Simulation summary

Q: What does DFT-r2SCAN give for LaPt2In (Amm2, no. 38)?
A: The unscreened Drude ħω_p is 3.88 eV, the smallest principal Drude plasma energy ħω_p is 1.82 eV, the energy of the lowest plasmon mode is 10.94 eV, the solar absorptance of an opaque sample is 44 %, the visible transmittance T_vis at a film thickness of 10 nm is 27 % and the hyperbolic spectral bandwidth Δ(ħω) is 0.10 eV.